Mg3Co3(AsO4)4 (P-1) by r²SCAN+U → net magnetization 0.00 Bohr magnetons per atom
Cu2HfGa (Fm-3m) by r2SCAN → net magnetization 0.00 Bohr magnetons per atom
Y4Ti3SnO14 (R-3m) by r2SCAN → net magnetization 0.00 Bohr magnetons per atom
Na2Sn4O9 (P-3c1) by r2SCAN → net magnetization 0.00 Bohr magnetons per atom
La2Pt7Al12 (P-6) by r2SCAN → net magnetization 0.00 Bohr magnetons per atom
anatase titanium dioxide by r²SCAN+U → net magnetization 0.00 Bohr magnetons per atom
Al4CoMg (Pmma, #51) by r2SCAN → net magnetization 0.00 Bohr magnetons per atom
YZn15V16O48 (P1) by r²SCAN+U (remark: the magnetic order is undecided) → net magnetization 0.21 Bohr magnetons per atom
Ba12CaAu7 (R-3) by r2SCAN → net magnetization 0.00 Bohr magnetons per atom
ZrFeF6 (P-1, #2) by r²SCAN+U → net magnetization 0.00 Bohr magnetons per atom
Cu3Se2 (P-421m, #113) by r²SCAN+rVV10 (remark: the magnetic order is undecided) → net magnetization 0.11 Bohr magnetons per atom
Eu2H5 (I41/amd, #141) by r2SCAN → net magnetization 1.86 Bohr magnetons per atom
In3BiS4 (Cc, #9) by r²SCAN+rVV10 → net magnetization 0.00 Bohr magnetons per atom
BaSr3Ti4O12 (P4/mmm) by r²SCAN+U → net magnetization 0.00 Bohr magnetons per atom
silicon monosulfide (SiS) (Cmc21, #36) by optB86b-vdW → net magnetization 0.00 Bohr magnetons per atom
CaLaGa3OS6 (Cmm2) by r2SCAN → net magnetization 0.00 Bohr magnetons per atom